Computed values

- tetragonal AlTiN2 [P4/mmm]: RPA@r2SCAN excess enthalpy over a mechanical mixture of Fm-3m AlN and Fm-3m TiN 184.9 meV atom⁻¹
- cubic CuAuLa2 [Fm-3m]: PBEsol incompressibility 68 GPa
- orthorhombic BiInCdMg [Pmmm], -1.6% axial strain in the [001] direction: vdW-DF-C09 cell volume per atom 25.0 Å³ per atom
- trigonal Pb6STe5 [P-3m1]: r2SCAN enthalpy of formation -0.53 eV/atom
- trigonal Cu9Au2Al [P-3m1]: r2SCAN lowest ω_opt(Γ) (< 0 if imaginary) 63.85 cm-1
- ZrS2 [R-3m], at 1.5 GPa: HSEsol computed lowest direct bandgap 2.231 eV
- monoclinic ordered CaOBr0.75Cl0.25 [Cm]: MACE-MPA-0+D3(BJ) (machine-learned potential) cell volume per atom 21.1 Å³ per atom
- monoclinic HgSbO2F [P21/m]: r2SCAN+rVV10 cell volume per atom 15.8 Å³ per atom
- YRh2NiB [P4/mmm]: optB88-vdW lowest ω_opt(Γ) (< 0 if imaginary) 78.79 cm-1
- trigonal Au9VNb2 [P-3m1]: PBEsol+SOC maximum absolute site-resolved orbital moment m_orb 0.069 Bohr magnetons
- cubic FeCo2Si [Fm-3m], -3.6% axial strain in the [001] direction: HSEsol cell volume per atom 10.6 Å³ per atom
- rhombohedral Zn2PdBa [R-3m]: LDA cell volume per atom 22.4 Å³ per atom
- tetragonal CoMoTiHf [P4mm]: PBEsol enthalpy of formation -0.22 eV/atom
- Mg6PtGa2 [P-62m]: optB88-vdW density of states within about 0.2 eV of the Fermi energy 0.335 states/eV per atom
- tetragonal VGeSi [I4mm]: PBEsol theoretical density 6.270 g cm⁻³, average nearest-neighbor distance 2.578 Å, cell parameter a 3.176 Å, unit cell dimension c 7.962 Å, average V-site bond length (10 nearest neighbors) 2.611 Å
- orthorhombic ordered Ge0.8Sn0.2Te [Immm]: r2SCAN0+SOC computed E_gap 0.56 eV